Simulation summary

[vdW-DF2] SrClBr (P4/nmm, No. 129), neutral V(Cl), 24 atoms per supercell (remark: doubtful: a missing or small moment may come from starting with too little spin, or none): net spin moment of the cell = 0.000 μB, largest spin moment on one atom = 0.000 μB
[r2SCAN] ZnGeO3 ilmenite, Pd(Zn), 1 of 8 replaced: net spin moment of the cell = 2 μB, largest spin moment on one atom = 1.350 μB
[SOGGA] Na2ZrSe3 (C2/m, No. 12), Mg(Na) (site 1 of 3), 1 of 12 replaced (remark: doubtful): net spin moment of the cell = 0.237 μB, largest spin moment on one atom = 0.030 μB
[LDA] Cu3Au-type MnNi3, Ge(Ni), 1 of 24 replaced (remark: doubtful): net spin moment of the cell = 34.41 μB
[mBEEF] KHO (P21/c, No. 14), neutral Cu(i), 24 atoms per supercell: net spin moment of the cell = 1 μB, largest spin moment on one atom = 0.229 μB
[HSEsol] Rb2OsF6 (Fm-3m, No. 225), neutral F(i), 36 atoms per supercell: net spin moment of the cell = 7 μB, largest spin moment on one atom = 1.217 μB
[PBEsol] pyrite PtN2, Ta(Pt), 1 of 8 replaced: net spin moment of the cell = 0.935 μB, largest spin moment on one atom = 0.501 μB
[r²SCAN+rVV10] chalcopyrite CuBSe2, Ga(Cu), 1 of 8 replaced: net spin moment of the cell = 0.074 μB, largest spin moment on one atom = 0.019 μB